{"formula": "tetragonal Ag₃CoSc₄", "sg": "#123", "case": "+2.4% uniaxial strain parallel to [001]", "xc": "PET-OMat-S (machine-learned potential)", "strain energy per atom [meV/atom]": 1.628, "σ (uniaxial, tension positive) [GPa]": 1.088}
{"formula": "orthorhombic CoCu₂S₃", "sg": "#59", "case": "+1% strain along [001], no Poisson relaxation", "xc": "PET-MAD-S 1.6 (machine-learned potential)", "strain energy per atom [meV/atom]": 0.157, "σ (uniaxial, tension positive) [GPa]": 0.263}
{"formula": "tetragonal Nb₆Co", "sg": "#139", "xc": "DFT (r2SCAN)", "computed VBM–CBM gap [eV]": 0.00}
{"formula": "hexagonal zinc telluride", "sg": "#181", "case": "under an applied pressure of 2 GPa", "xc": "hybrid DFT (HSE06)", "computed min. direct gap [eV]": 1.479, "hole effective mass mh* harmonically averaged over directions [m_e]": 0.237, "lab value": "ZnTe (F-43m) at ambient pressure: hole mass = 0.68 m_e; ZnTe (cubic, F-43m) at ambient pressure: band gap = 2.26 eV (300 K)"}
{"formula": "MnFe4Pt3", "sg": "Pm", "case": "-2% biaxial strain in the (001) plane", "xc": "DFT (PBEsol)", "average volume per atom [Å^3/atom]": 12.3}
{"formula": "Fe3Se4", "sg": "Fd-3m", "xc": "SevenNet-0 (machine-learned potential)", "remark": "not the ground state", "ΔHf [eV atom⁻¹]": -0.21, "lab value": "Fe3Se4 (C2/m): formation enthalpy = -50.7 kcal/mol, or -0.314 eV/atom (298 K)"}
{"formula": "rhombohedral Al₄Ni₂PtTi", "sg": "#160", "xc": "DFT (r2SCAN)", "ΔHf [eV atom⁻¹]": -0.64}
{"formula": "L21 Co₂MnGe", "case": "(001) in-plane biaxial strain of +1.6%", "xc": "DFT (r2SCAN)", "589 nm reflectivity [%]": 43.02, "193 nm refractive index": 1.960, "absorption index k at 193 nm": 1.735}
{"formula": "monoclinic C₂H₈MgN₂O₄S₂", "sg": "#14", "case": "under an applied pressure of 8 GPa", "xc": "r2SCAN+D3(BJ)", "average volume per atom [Å^3/atom]": 9.0}
{"formula": "Pb2ZrO2Se2", "sg": "I4/mmm", "case": "+1% uniaxial strain along [110]", "xc": "DFT (r2SCAN)", "average volume per atom [Å^3/atom]": 20.6}
{"formula": "orthorhombic GaCd₂AgS₄", "sg": "#31", "case": "-3.6% strain along [001], no Poisson relaxation", "xc": "hybrid DFT (HSE06)", "computed VBM–CBM gap [eV]": 2.41, "lab value": "unstrained GaCd2AgS4 (orthorhombic, Pmn21): optical gap = 2.15 eV (300 K)"}
{"formula": "B20 cobalt monogermanide", "case": "(001) in-plane biaxial strain of -3.6%", "xc": "vdW-DF2", "average volume per atom [Å^3/atom]": 13.8}